DFT results

## TiNi₂Sn in Fm3̄m, cubic, at the lattice parameters of ScNi₂Sn
PBEsol results
average nearest-neighbor distance: 2.675 Å
avg. NN distance at the Ti site (8 neighbors): 2.675 Å

## SrCu₂Se₂ in I4/mmm, tetragonal, at the lattice parameters of BaCu₂Se₂
PBEsol results
average nearest-neighbor distance: 2.666 Å
avg. NN distance at the Sr site (8 neighbors): 3.303 Å